Relaxed structures from a DFT study of a Si dangling bond (backed by two Si and one Ge, a centre of the Pb family) near the interface of SiO2 on Si0.75Ge0.25(001) strained to Si

They can include metastable forms and reference structures, such as a clean host or a free molecule. Learned potentials proposed many of the starting structures, and made any amorphous part.

A reaction's end (Ge20H7O69SSi113, net moment 1 μB), relaxed in r2SCAN:
210
Lattice="10.8886 0 0 0 10.8886 0 0.5327 0.1803 30.2467" pbc="T T T"
O 8.338 2.707 0.246
O 2.824 8.195 0.15
Si 4.401 4.113 0.638
Si 1.665 7.101 0.595
Si 3.944 9.318 0.628
Si 1.288 1.278 0.708
Si 9.15 9.1 0.747
Si 7.258 1.565 0.758
Si 9.452 3.778 0.834
Si 7.462 7.376 0.759
Si 2.818 5.415 1.847
Si 5.591 8.203 1.939
Si 2.835 0.038 1.967
Si 5.691 2.769 2.047
Si 8.332 5.523 1.965
Si 0.106 8.203 1.965
Si 8.301 10.85 2.09
Si 0.06 2.611 2.175
Si 4.227 1.402 3.32
Si 1.513 4.07 3.319
Si 4.217 6.774 3.255
Si 1.483 9.552 3.341
Si 7.011 4.148 3.393
Si 9.714 6.803 3.372
Si 6.866 9.549 3.403
Si 9.627 1.276 3.513
Si 2.886 8.171 4.649
Si 2.892 2.759 4.706
Ge 5.549 5.446 4.739
Si 8.312 8.186 4.705
Si 8.327 2.754 4.773
Ge 0.155 5.411 4.758
Ge 0.139 10.821 4.837
Ge 5.525 10.911 4.782
Ge 1.539 1.393 6.147
Ge 1.554 6.832 6.126
Ge 6.963 6.837 6.14
Si 4.176 9.497 6.131
Ge 6.948 1.408 6.171
Si 4.208 4.077 6.153
Si 9.679 4.057 6.173
Si 9.627 9.475 6.186
Si 5.568 2.756 7.545
Si 2.888 5.446 7.537
Si 8.324 5.427 7.516
Si 0.135 8.153 7.527
Si 5.565 8.193 7.522
Si 2.871 10.87 7.521
Si 8.312 10.885 7.541
Si 0.146 2.726 7.552
Si 4.209 1.376 8.866
Si 9.661 1.368 8.91
Si 1.534 4.067 8.89
Si 6.972 4.081 8.895
Si 4.228 6.829 8.904
Si 9.673 6.788 8.877
Si 1.508 9.511 8.875
Si 6.938 9.533 8.891
Si 8.32 8.161 10.216
Si 2.905 2.734 10.263
Si 8.322 2.742 10.288
Ge 5.597 5.438 10.283
Ge 11.026 5.404 10.27
Si 2.875 8.198 10.27
Ge 5.549 10.908 10.268
Ge 11.033 10.863 10.278
Si 9.643 9.473 11.622
Ge 1.558 1.371 11.68
Ge 6.92 1.41 11.704
Si 4.244 4.062 11.681
Si 9.676 4.062 11.7
Ge 1.543 6.787 11.673
Ge 6.996 6.832 11.693
Si 4.186 9.567 11.68
Si 11.065 2.725 13.048
Si 10.975 8.112 13.002
Si 5.576 8.236 12.995
Si 8.282 10.818 12.962
Si 2.944 5.423 13.062
Si 8.354 5.428 13.091
Si 2.882 10.904 13.138
Si 5.553 2.778 13.155
Si 9.638 1.294 14.251
Si 1.451 9.434 14.33
Si 1.583 4.058 14.414
Si 4.282 6.887 14.372
Si 6.934 9.529 14.39
Si 6.987 4.135 14.496
Si 9.678 6.801 14.479
Si 4.204 1.421 14.564
Si 10.908 10.744 15.593
Si 8.384 2.651 15.693
Si 2.845 8.166 15.721
Ge 11.123 5.432 15.811
Ge 5.777 5.735 15.842
Si 8.282 8.193 15.78
Ge 5.633 10.915 15.854
Si 3.03 2.959 15.967
O 1.056 0.829 16.416
Si 10.077 3.646 16.954
Si 7.312 1.157 17.14
Si 4.212 4.603 17.086
Si 1.835 6.589 17.145
Si 4.05 9.613 17.053
Si 9.405 9.735 17.063
Si 0.781 2.028 17.47
O 2.304 2.616 17.469
Ge 6.991 7.144 17.498
O 8.379 10.895 17.643
O 3.034 5.602 17.67
O 5.033 3.982 18.348
H 9.648 4.011 18.316
O 6.798 1.993 18.45
O 10.01 8.954 18.384
O 1.118 7.218 18.476
Si 5.419 8.572 18.575
H 1.394 10.078 18.564
O 11.141 1.298 18.828
Si 6.32 3.39 19.114
O 7.562 4.441 19.186
O 9.612 6.404 19.225
Si 10.625 7.675 19.182
S 2.52 9.879 19.263
H 2.782 0.303 19.359
Si 8.028 5.998 19.391
O 5.96 9.876 19.462
O 4.809 7.548 19.728
Si 10.788 1.355 20.405
O 5.801 3.102 20.603
O 9.193 1.277 20.724
O 10.996 8.217 20.663
O 0.553 2.716 20.939
Si 5.603 10.438 20.945
O 4.574 0.802 20.974
O 7.752 6.319 20.974
O 0.534 10.913 21.089
O 3.182 2.969 21.211
Si 4.576 7.684 21.33
Si 4.651 2.357 21.449
O 1.572 5.023 21.628
Si 10.819 9.504 21.631
O 6.941 10.995 21.632
O 3.048 7.283 21.669
Si 8.508 0.311 21.849
Si 1.729 3.404 21.8
O 4.908 9.218 21.758
O 9.222 9.743 21.81
O 5.523 6.699 22.183
Si 7.008 6.109 22.404
Si 2.332 6.124 22.535
O 6.949 4.547 22.853
O 5.137 2.544 22.985
O 0.658 9.223 23.033
O 8.739 0.974 23.295
O 1.493 2.882 23.306
O 3.461 5.284 23.337
O 1.357 6.771 23.637
O 7.704 6.95 23.602
Si 6.158 3.499 23.816
H 1.961 3.281 24.047
Si 0.633 8.101 24.191
O 10.013 7.712 24.531
Si 8.066 1.215 24.738
O 7.157 2.551 24.659
O 5.31 4.367 24.889
Si 3.897 5.136 24.877
Si 8.562 7.204 24.951
O 7.173 10.799 25.144
O 2.719 4.22 25.527
O 1.351 8.67 25.502
O 4.026 6.584 25.566
O 9.284 1.461 25.77
O 8.688 5.801 25.764
O 7.931 8.36 25.904
O 5.416 8.841 25.952
H 2.839 10.625 26.106
Si 6.866 9.559 26.152
O 0.739 2.702 26.396
Si 4.524 7.673 26.658
Si 2.139 9.465 26.667
Si 2.019 3.582 26.84
Si 10.137 2.248 26.888
O 9.342 3.62 27.246
Si 8.954 5.198 27.243
O 3.227 8.412 27.289
O 3.111 2.639 27.562
O 6.918 10.194 27.647
O 5.282 4.172 27.652
O 1.622 4.806 27.806
O 5.389 6.852 27.764
O 1.085 9.981 27.783
O 10.173 6.046 27.927
O 5.364 1.462 27.967
O 10.336 1.2 28.113
O 7.593 5.378 28.086
Si 4.561 2.837 28.246
Si 6.007 5.464 28.339
Si 6.15 0.249 28.717
Si 0.575 5.551 28.784
Si 11.013 10.78 28.808
O 9.91 9.751 29.412
O 1.379 6.752 29.507
O 5.101 10.21 29.534
H 7.713 7.328 29.57
O 7.223 0.951 29.693
O 4.411 3.13 29.835
O 10.92 4.469 29.845
O 5.745 5.384 29.942
H 2.343 2.395 29.957
O 0.948 0.349 30.117

A reaction's end (Ge20H7O69SSi113, net moment 1 μB), relaxed in r2SCAN:
210
Lattice="10.8886 0 0 0 10.8886 0 0.5327 0.1803 30.2467" pbc="T T T"
O 8.335 2.703 0.246
O 2.821 8.19 0.152
Si 4.395 4.112 0.638
Si 1.661 7.098 0.594
Si 3.941 9.313 0.628
Si 1.285 1.27 0.706
Si 9.146 9.097 0.744
Si 7.254 1.562 0.757
Si 9.45 3.774 0.831
Si 7.458 7.372 0.758
Si 2.813 5.411 1.849
Si 5.587 8.197 1.939
Si 2.832 0.033 1.967
Si 5.686 2.765 2.046
Si 8.329 5.517 1.963
Si 0.101 8.199 1.963
Si 8.296 10.845 2.089
Si 0.057 2.605 2.172
Si 4.223 1.396 3.319
Si 1.508 4.064 3.318
Si 4.212 6.769 3.256
Si 1.478 9.546 3.341
Si 7.007 4.143 3.391
Si 9.709 6.798 3.371
Si 6.861 9.544 3.402
Si 9.623 1.271 3.511
Si 2.886 2.752 4.705
Ge 5.543 5.44 4.739
Si 2.88 8.165 4.65
Si 8.307 8.18 4.704
Si 8.321 2.748 4.772
Ge 0.148 5.404 4.756
Ge 0.133 10.815 4.836
Ge 5.519 10.903 4.782
Ge 1.532 1.387 6.146
Ge 1.548 6.824 6.125
Ge 6.957 6.831 6.139
Si 4.169 9.492 6.134
Ge 6.943 1.4 6.169
Si 4.202 4.069 6.151
Si 9.673 4.05 6.173
Si 9.621 9.467 6.184
Si 5.561 2.747 7.543
Si 2.881 5.436 7.536
Si 8.317 5.421 7.515
Si 11.017 8.143 7.525
Si 5.557 8.184 7.522
Si 2.863 10.867 7.524
Si 8.306 10.876 7.54
Si 0.14 2.719 7.552
Si 4.199 1.375 8.87
Si 9.655 1.358 8.908
Si 1.526 4.06 8.893
Si 6.965 4.07 8.89
Si 4.221 6.816 8.903
Si 9.665 6.78 8.877
Si 1.502 9.5 8.872
Si 6.929 9.525 8.89
Si 8.309 8.151 10.215
Si 2.897 2.733 10.274
Si 8.315 2.733 10.284
Ge 5.588 5.42 10.282
Ge 11.018 5.396 10.271
Si 2.868 8.186 10.268
Ge 11.027 10.85 10.274
Ge 5.539 10.901 10.267
Si 9.633 9.463 11.618
Ge 1.553 1.353 11.679
Ge 6.907 1.407 11.7
Si 9.669 4.049 11.698
Si 4.235 4.061 11.701
Ge 1.534 6.782 11.673
Ge 6.987 6.813 11.688
Si 4.18 9.554 11.677
Si 11.057 2.704 13.039
Si 10.959 8.1 13.001
Si 5.567 8.219 12.987
Si 8.275 10.821 12.951
Si 2.935 5.434 13.08
Si 8.344 5.414 13.088
Si 2.876 10.882 13.14
Si 5.547 2.762 13.17
Si 9.626 1.282 14.252
Si 1.427 9.425 14.33
Si 1.585 4.027 14.396
Si 4.272 6.909 14.399
Si 6.957 9.485 14.368
Si 6.978 4.13 14.505
Si 9.674 6.778 14.476
Si 4.209 1.378 14.577
Si 10.905 10.746 15.599
Si 8.382 2.647 15.693
Si 2.795 8.169 15.746
Ge 11.11 5.385 15.781
Ge 5.768 5.74 15.847
Si 8.304 8.187 15.782
Ge 5.715 10.894 15.827
Si 3.03 2.938 15.957
O 1.054 0.872 16.36
H 3.547 0.174 17.049
Si 10.073 3.631 16.964
Si 4.206 4.584 17.074
Si 1.794 6.536 17.123
Si 9.426 9.733 17.081
Si 7.337 1.153 17.163
Si 3.702 9.608 17.344
Si 0.785 2.021 17.471
O 2.301 2.629 17.457
Ge 6.955 7.185 17.484
O 3.026 5.585 17.642
O 8.402 10.895 17.661
O 5.011 3.955 18.339
H 9.63 4.03 18.311
O 9.98 8.915 18.386
O 6.806 1.998 18.454
O 1.051 7.079 18.467
Si 5.426 8.648 18.595
O 11.133 1.287 18.808
Si 6.31 3.397 19.109
O 7.531 4.471 19.144
S 2.427 9.851 19.075
O 9.562 6.402 19.229
Si 10.608 7.647 19.178
Si 7.982 6.024 19.386
O 5.993 9.934 19.462
H 2.529 8.607 19.567
O 4.866 7.584 19.743
Si 10.83 1.325 20.392
O 5.82 3.131 20.609
O 9.234 1.271 20.73
O 11.004 8.184 20.658
O 0.597 2.69 20.921
Si 5.598 10.483 20.947
O 4.58 0.842 20.996
O 7.709 6.329 20.969
O 0.564 10.873 21.066
O 3.211 3.033 21.22
Si 4.6 7.718 21.346
Si 4.663 2.391 21.456
O 6.952 0.133 21.627
O 1.567 5.035 21.629
O 3.066 7.289 21.649
Si 10.818 9.484 21.612
Si 8.523 0.31 21.841
Si 1.742 3.414 21.792
O 4.924 9.251 21.764
O 9.222 9.734 21.786
O 5.527 6.739 22.228
Si 7.009 6.132 22.419
Si 2.346 6.132 22.526
O 6.957 4.573 22.873
O 5.15 2.571 22.993
O 0.641 9.213 23.024
O 8.755 0.958 23.297
O 1.498 2.89 23.297
O 3.475 5.294 23.332
O 1.383 6.785 23.635
O 7.743 6.971 23.597
Si 6.171 3.515 23.828
H 1.966 3.291 24.038
Si 0.651 8.107 24.194
O 10.047 7.698 24.58
Si 8.074 1.215 24.732
O 7.176 2.56 24.655
O 5.318 4.378 24.903
Si 3.901 5.143 24.875
Si 8.579 7.21 24.962
O 7.171 10.807 25.145
O 2.721 4.226 25.521
O 1.388 8.7 25.483
O 4.022 6.588 25.569
O 9.289 1.456 25.771
O 8.674 5.802 25.772
O 7.942 8.371 25.906
O 5.424 8.838 25.95
Si 6.87 9.563 26.149
H 2.86 10.647 26.142
O 0.739 2.704 26.391
Si 4.529 7.675 26.658
Si 2.155 9.477 26.673
Si 2.019 3.586 26.832
Si 10.14 2.247 26.885
O 9.343 3.618 27.246
Si 8.95 5.194 27.247
O 3.237 8.417 27.296
O 3.109 2.643 27.558
O 6.916 10.195 27.648
O 5.283 4.169 27.657
O 1.62 4.807 27.801
O 5.395 6.85 27.764
O 1.084 9.973 27.784
O 10.169 6.044 27.929
O 5.358 1.46 27.972
O 10.343 1.201 28.114
O 7.594 5.369 28.099
Si 4.557 2.836 28.247
Si 6.007 5.462 28.342
Si 6.147 0.247 28.717
Si 0.574 5.547 28.782
Si 11.012 10.776 28.806
O 9.905 9.749 29.409
O 1.377 6.748 29.507
O 5.1 10.206 29.536
H 7.707 7.325 29.569
O 7.219 0.948 29.694
O 4.402 3.13 29.836
O 10.921 4.464 29.844
O 5.739 5.384 29.945
H 2.338 2.384 29.952
O 0.945 0.338 30.12

A reaction's end (Ge20H7O69SSi113, net moment 1 μB), relaxed in r2SCAN:
210
Lattice="10.8886 0 0 0 10.8886 0 0.5327 0.1803 30.2467" pbc="T T T"
O 8.335 2.715 0.239
O 2.826 8.202 0.153
Si 4.422 4.113 0.633
Si 1.673 7.104 0.596
Si 3.946 9.324 0.628
Si 1.295 1.277 0.703
Si 7.463 7.38 0.747
Si 9.156 9.104 0.739
Si 7.261 1.568 0.755
Si 9.454 3.777 0.834
Si 2.826 5.415 1.837
Si 5.592 8.205 1.932
Si 2.838 0.045 1.968
Si 8.331 5.528 1.956
Si 0.107 8.206 1.961
Si 5.696 2.771 2.051
Si 8.302 10.852 2.084
Si 0.052 2.599 2.171
Si 4.211 6.781 3.249
Si 4.223 1.411 3.319
Si 1.506 4.072 3.302
Si 1.476 9.562 3.336
Si 7.008 4.159 3.389
Si 9.706 6.811 3.365
Si 6.859 9.556 3.395
Si 9.615 1.279 3.514
Si 2.876 8.179 4.643
Si 2.879 2.769 4.698
Ge 0.145 5.414 4.743
Ge 5.539 5.454 4.733
Si 8.301 8.194 4.697
Si 8.315 2.763 4.77
Ge 0.128 10.826 4.834
Ge 5.515 10.915 4.775
Ge 1.518 1.41 6.138
Si 4.19 4.089 6.143
Ge 1.536 6.841 6.113
Ge 6.945 6.851 6.132
Si 4.158 9.511 6.127
Ge 6.93 1.418 6.162
Si 9.663 4.07 6.164
Si 9.61 9.485 6.179
Si 11.011 2.74 7.545
Si 5.544 2.765 7.532
Si 8.303 5.44 7.505
Si 2.866 5.457 7.526
Si 5.543 8.204 7.515
Si 11.004 8.16 7.514
Si 2.847 10.891 7.512
Si 8.29 10.895 7.531
Si 4.177 1.401 8.861
Si 9.631 1.383 8.899
Si 1.504 4.088 8.88
Si 6.943 4.094 8.877
Si 4.2 6.841 8.895
Si 9.647 6.803 8.867
Si 1.482 9.527 8.858
Si 6.912 9.548 8.88
Si 8.29 8.174 10.204
Si 2.869 2.764 10.26
Si 8.285 2.757 10.273
Ge 5.565 5.443 10.27
Ge 10.999 5.425 10.263
Si 2.846 8.219 10.255
Ge 5.513 10.921 10.251
Ge 11.001 10.872 10.258
Si 9.606 9.491 11.608
Ge 1.525 1.379 11.656
Ge 6.862 1.437 11.685
Si 4.193 4.103 11.688
Si 9.639 4.078 11.678
Ge 1.503 6.83 11.661
Ge 6.96 6.84 11.672
Si 4.157 9.581 11.67
Si 8.231 10.845 12.925
Si 11.026 2.731 13.009
Si 10.932 8.142 13.005
Si 5.546 8.244 12.98
Si 5.48 2.78 13.149
Si 8.314 5.441 13.07
Si 2.907 5.5 13.068
Si 2.845 10.916 13.121
Si 9.584 1.306 14.211
Si 1.548 4.077 14.342
Si 1.41 9.474 14.334
Si 4.255 6.958 14.418
Si 6.918 9.524 14.366
Si 6.92 4.149 14.452
Si 9.632 6.816 14.464
Si 4.13 1.413 14.588
Si 8.301 2.656 15.623
Si 10.874 10.803 15.577
Ge 11.067 5.404 15.743
Ge 5.748 5.739 15.834
Si 2.783 8.24 15.766
Si 8.268 8.224 15.788
Ge 5.657 10.93 15.805
Si 2.945 3.006 15.94
O 0.979 1.006 16.296
Si 9.922 3.7 16.905
Si 7.301 1.166 17.132
Si 4.184 4.598 17.07
Si 1.77 6.548 17.073
Si 9.416 9.763 17.076
Si 0.638 2.131 17.416
O 2.071 2.899 17.388
Ge 6.914 7.186 17.473
O 3.032 5.646 17.611
O 8.38 10.924 17.64
Si 3.467 9.399 17.7
S 3.703 0.61 18.054
H 9.459 4.127 18.233
O 6.819 2.04 18.417
O 4.967 3.963 18.35
O 1.007 7.081 18.405
O 9.999 8.96 18.386
H 2.347 9.117 18.644
Si 5.349 8.495 18.706
O 11.12 1.31 18.756
H 2.629 0.698 18.862
Si 6.273 3.399 19.109
Si 10.591 7.648 19.149
O 7.468 4.498 19.192
O 9.513 6.434 19.218
Si 7.934 6.049 19.4
O 5.993 9.78 19.532
O 4.933 7.396 19.874
Si 10.868 1.263 20.348
O 5.806 3.054 20.6
O 11.05 8.134 20.623
O 9.289 1.184 20.737
O 0.634 2.603 20.932
O 0.676 10.784 20.897
O 7.681 6.362 20.987
Si 5.649 10.364 21.015
O 4.649 0.736 21.122
O 3.23 2.911 21.261
Si 4.699 2.308 21.5
Si 4.612 7.609 21.452
O 1.586 4.948 21.639
Si 10.94 9.441 21.568
O 7.037 10.867 21.648
O 3.066 7.225 21.723
Si 1.765 3.329 21.818
O 4.938 9.153 21.832
Si 8.594 0.24 21.871
O 9.364 9.705 21.853
O 5.528 6.652 22.371
Si 7.043 6.105 22.457
Si 2.325 6.055 22.558
O 7.044 4.534 22.882
O 5.206 2.553 23.02
O 0.812 9.175 22.959
O 8.774 0.95 23.304
O 1.503 2.821 23.326
O 3.45 5.217 23.364
O 1.331 6.705 23.647
O 7.799 6.959 23.605
Si 6.227 3.504 23.844
H 1.981 3.22 24.06
Si 0.702 8.102 24.161
O 10.064 7.825 24.542
Si 8.106 1.198 24.746
O 7.213 2.547 24.692
O 5.374 4.395 24.895
Si 3.934 5.117 24.892
Si 8.639 7.236 24.957
O 7.204 10.788 25.154
O 1.458 8.679 25.448
O 2.785 4.184 25.565
O 4.035 6.577 25.562
O 9.326 1.435 25.778
O 8.794 5.823 25.751
O 7.962 8.351 25.927
O 5.445 8.826 25.947
H 2.883 10.648 26.145
Si 6.892 9.547 26.158
O 0.769 2.693 26.393
Si 4.543 7.665 26.652
Si 2.179 9.469 26.658
Si 10.168 2.243 26.887
Si 2.045 3.567 26.859
O 9.375 3.619 27.234
Si 8.99 5.198 27.231
O 3.258 8.414 27.295
O 3.112 2.614 27.604
O 5.284 4.158 27.651
O 1.079 9.957 27.746
O 6.931 10.18 27.656
O 1.633 4.798 27.811
O 5.399 6.838 27.762
O 5.382 1.455 27.96
O 7.603 5.371 28.035
O 10.184 6.044 27.956
O 10.368 1.206 28.123
Si 4.575 2.822 28.255
Si 6.024 5.45 28.323
Si 6.161 0.242 28.716
Si 0.593 5.543 28.795
Si 11.04 10.771 28.792
O 9.929 9.758 29.409
O 1.396 6.75 29.508
O 5.104 10.214 29.535
H 7.711 7.331 29.558
O 7.229 0.949 29.694
O 4.44 3.115 29.844
O 10.945 4.462 29.86
O 5.78 5.367 29.931
H 2.348 2.422 29.979
O 1.007 0.329 30.086

A reaction's end (Ge20H7O69SSi113, net moment 1 μB), relaxed in r2SCAN:
210
Lattice="10.8886 0 0 0 10.8886 0 0.5327 0.1803 30.2467" pbc="T T T"
O 8.334 2.712 0.244
O 2.821 8.197 0.151
Si 4.406 4.114 0.637
Si 1.663 7.103 0.593
Si 3.94 9.32 0.631
Si 1.291 1.277 0.707
Si 9.148 9.104 0.744
Si 7.256 1.569 0.759
Si 9.45 3.781 0.829
Si 7.46 7.379 0.755
Si 2.818 5.416 1.843
Si 5.59 8.205 1.937
Si 2.834 0.041 1.97
Si 5.69 2.771 2.05
Si 8.33 5.526 1.961
Si 0.103 8.206 1.962
Si 8.3 10.852 2.089
Si 0.057 2.611 2.169
Si 4.226 1.404 3.321
Si 1.511 4.071 3.313
Si 4.214 6.775 3.252
Si 1.479 9.554 3.34
Si 7.01 4.152 3.391
Si 9.71 6.806 3.369
Si 6.862 9.552 3.401
Si 9.625 1.279 3.51
Si 2.882 8.171 4.645
Si 2.887 2.762 4.704
Ge 5.545 5.448 4.737
Si 8.309 8.188 4.703
Si 8.323 2.757 4.77
Ge 0.151 5.412 4.753
Ge 0.135 10.823 4.835
Ge 5.522 10.912 4.782
Ge 1.534 1.396 6.144
Si 4.204 4.079 6.149
Ge 1.549 6.834 6.121
Ge 6.958 6.84 6.137
Si 4.17 9.498 6.128
Ge 6.945 1.41 6.168
Si 9.675 4.059 6.169
Si 9.622 9.477 6.183
Si 0.139 2.728 7.548
Si 5.563 2.757 7.541
Si 2.883 5.448 7.533
Si 8.319 5.429 7.511
Si 5.559 8.195 7.519
Si 11.019 8.154 7.522
Si 2.864 10.87 7.517
Si 8.306 10.887 7.538
Si 4.204 1.374 8.859
Si 9.653 1.371 8.907
Si 1.527 4.069 8.885
Si 6.966 4.083 8.89
Si 4.221 6.831 8.9
Si 9.668 6.789 8.872
Si 1.499 9.514 8.873
Si 6.932 9.534 8.887
Si 8.314 8.162 10.21
Si 2.896 2.731 10.251
Si 8.313 2.745 10.286
Ge 5.591 5.439 10.278
Ge 11.019 5.405 10.266
Si 2.867 8.201 10.266
Ge 5.544 10.909 10.266
Ge 11.021 10.864 10.277
Si 9.63 9.474 11.621
Ge 1.55 1.373 11.674
Ge 6.912 1.411 11.704
Si 4.236 4.056 11.665
Si 9.669 4.063 11.697
Ge 1.534 6.791 11.666
Ge 6.992 6.833 11.687
Si 4.18 9.568 11.676
Si 11.056 2.724 13.043
Si 2.936 5.415 13.041
Si 10.964 8.115 12.996
Si 5.571 8.236 12.989
Si 8.272 10.82 12.968
Si 8.348 5.431 13.088
Si 2.875 10.907 13.132
Si 5.54 2.781 13.15
Si 9.637 1.29 14.255
Si 4.283 6.865 14.347
Si 1.442 9.438 14.321
Si 1.574 4.064 14.399
Si 6.919 9.529 14.396
Si 6.977 4.134 14.488
Si 9.668 6.809 14.476
Si 4.183 1.43 14.564
Si 10.914 10.745 15.605
Si 8.375 2.654 15.682
Si 2.838 8.144 15.681
Ge 11.116 5.438 15.797
Ge 5.776 5.733 15.838
Si 8.277 8.201 15.787
Ge 5.627 10.936 15.855
Si 3.01 2.976 15.965
O 1.067 0.834 16.415
Si 10.069 3.652 16.932
Si 4.093 9.546 16.995
Si 7.312 1.165 17.145
Si 4.213 4.603 17.085
Si 1.837 6.588 17.127
Si 9.408 9.741 17.074
Si 0.761 2.031 17.467
O 2.265 2.665 17.458
Ge 6.985 7.143 17.502
O 8.37 10.896 17.641
O 3.039 5.611 17.663
O 5.036 3.987 18.349
H 9.638 4.028 18.29
O 1.122 7.236 18.445
O 9.997 8.959 18.398
O 6.8 2 18.455
Si 5.407 8.563 18.593
O 11.026 1.331 18.795
H 1.785 9.881 18.765
Si 6.324 3.399 19.117
S 2.828 10.634 19.141
O 7.567 4.447 19.186
O 9.622 6.403 19.217
Si 10.636 7.676 19.167
Si 8.038 6.002 19.387
O 5.988 9.849 19.476
O 4.775 7.541 19.727
Si 10.784 1.325 20.387
H 2.592 10.424 20.455
O 5.816 3.119 20.611
O 11.028 8.194 20.652
O 9.2 1.244 20.762
O 0.586 2.66 20.942
O 4.636 0.806 21.027
O 7.76 6.331 20.969
Si 5.621 10.412 20.959
O 0.535 10.858 21.029
O 3.209 2.96 21.236
Si 4.557 7.671 21.33
Si 4.683 2.365 21.471
O 1.571 4.988 21.641
Si 10.831 9.47 21.625
O 3.032 7.267 21.678
O 6.964 10.924 21.666
Si 1.744 3.369 21.809
O 4.888 9.204 21.761
O 9.244 9.706 21.846
Si 8.525 0.272 21.883
O 5.52 6.686 22.169
Si 7.013 6.121 22.397
Si 2.324 6.099 22.542
O 6.977 4.562 22.86
O 5.168 2.563 23.004
O 0.705 9.206 23.013
O 8.749 0.947 23.324
O 1.506 2.848 23.316
O 3.466 5.277 23.344
O 1.343 6.745 23.643
O 7.696 6.974 23.596
Si 6.188 3.52 23.83
H 1.979 3.249 24.053
Si 0.642 8.093 24.183
O 10.008 7.742 24.507
O 7.188 2.571 24.67
Si 8.071 1.217 24.757
O 5.336 4.393 24.896
Si 3.908 5.138 24.883
Si 8.563 7.224 24.94
O 7.157 10.817 25.165
O 2.74 4.211 25.534
O 1.355 8.659 25.497
O 4.019 6.589 25.569
O 9.289 1.452 25.791
O 8.702 5.819 25.751
O 7.934 8.374 25.901
O 5.415 8.842 25.958
H 2.833 10.623 26.095
Si 6.862 9.564 26.16
O 0.744 2.705 26.395
Si 4.519 7.676 26.662
Si 2.135 9.465 26.662
Si 2.024 3.583 26.842
Si 10.144 2.256 26.895
O 9.348 3.632 27.235
Si 8.958 5.21 27.231
O 3.224 8.418 27.293
O 3.108 2.637 27.574
O 5.282 4.17 27.653
O 6.918 10.187 27.66
O 1.622 4.811 27.801
O 5.381 6.851 27.769
O 1.075 9.987 27.77
O 10.174 6.055 27.923
O 5.366 1.462 27.965
O 10.348 1.22 28.13
O 7.591 5.387 28.067
Si 4.562 2.835 28.249
Si 6.008 5.464 28.335
Si 6.148 0.25 28.721
Si 0.575 5.555 28.779
Si 11.016 10.786 28.807
O 9.909 9.76 29.41
O 1.378 6.755 29.504
O 5.094 10.217 29.537
H 7.711 7.33 29.566
O 7.219 0.954 29.697
O 4.417 3.127 29.838
O 10.917 4.472 29.839
O 5.756 5.379 29.94
H 2.344 2.397 29.958
O 0.964 0.339 30.114
